First-principles data

According to a dielectric-dependent hybrid+SOC, the BaxPb1−xHfO3 (x = 0.5)/BaZrO3 heterojunction on BaZrO3(001) (remark: this method failed a lab check: barrier for electrons) has a conduction band step from the first layer to the second layer of 0.246 eV. At the HSE06+SOC level, the In0.3125Al0.6875As0.25P0.75/GaAs heterojunction on GaAs(001) shows a conduction band step from the first layer to the second layer of -0.082 eV, a valence band step from the second layer to the first layer of -0.671 eV, a calculated E_g(first layer) of 2.057 eV and a calculated E_g(second layer) of 1.304 eV. According to HSE06+SOC, GaAs/Al0.625Ga0.375As0.5625P0.4375 on GaAs(001) has a conduction band step from the first layer to the second layer of 0.074 eV, a valence band step from the second layer to the first layer of 0.500 eV, a calculated E_g(first layer) of 1.304 eV and a calculated E_g(second layer) of 1.878 eV. According to HSE06+SOC, the InxGa1−xP (x = 0.75)/InAs heterojunction on InP(110) has a conduction band step from the first layer to the second layer of -0.331 eV, a valence band step from the second layer to the first layer of -0.556 eV, a calculated E_g(first layer) of 1.262 eV and a calculated E_g(second layer) of 0.375 eV.